Simulation summary

orthorhombic Y2Mo3O12 [Pbcn], (011) surface, ending in O (out of 3 O) over O, MoO, O, O, O, 2 O (out of 3 O) and O, from the bulk band edges; DFT-r2SCAN; electron affinity χ: 4.18 eV
arsenopyrite-type FeSbS, (0 1 0) surface plane, terminated by SbS over Fe, from the bulk band edges; DFT-r2SCAN; electron affinity χ: 4.24 eV
Sc₇CoCl₁₂ [R3̄], (314̄2) surface plane, terminated by Sc over CoSc₅Cl₁₂, from the bulk band edges; DFT-HSE06; electron affinity χ: 3.05 eV
In₄Ba₃O₉ [R32], (022̄7) surface plane, terminated by Ba₂In₂O₄ (out of Ba₃In₄O₇) over O, from the bulk band edges; DFT-r2SCAN; electron affinity χ: 2.68 eV